| compound | system | method | shortest bond length from Te to F [Å] | longest bond length from Te to F [Å] | bond length from Te to oxo [Å] |
|---|---|---|---|---|---|
| [TeOF₆]2- (solvent: water) | pentagonal bipyramid, spin multiplicity 1 | B3LYP-D4/C-PCM with no outer waters | 1.937 | 2.024 | 1.836 |